{"compound": "RuCu2Al6", "space_group": "P-3m1", "method": "r2SCAN", "volume [Å³/atom]": 16.1}
{"compound": "MnFe7", "space_group": "I4/mmm, no. 139", "system": "(100) slab, 3.9 Å film", "method": "PBEsol", "remark": "doubtful", "density of states within about 0.2 eV of the Fermi level [states/eV per atom]": 1.113, "spin polarisation near the Fermi level [%]": -37.75, "largest spin moment on one atom [μB]": 3.027}
{"compound": "TaTi2Si3", "space_group": "P2/m, no. 10", "method": "r2SCAN", "lattice constant a [Å]": 2.850, "lattice constant b [Å]": 3.764, "lattice constant c [Å]": 8.392}
{"compound": "Mg4Pt2GaSi", "space_group": "P-6m2, no. 187", "method": "MACE-MPA-0 (machine-learned potential)", "elastic constant C44 [GPa]": 48.29, "Poisson's ratio (Hill average)": 0.271, "longitudinal speed of sound in a polycrystal [km/s]": 4.851, "transverse speed of sound in a polycrystal [km/s]": 2.720, "elastic Debye temperature [K]": 347.9}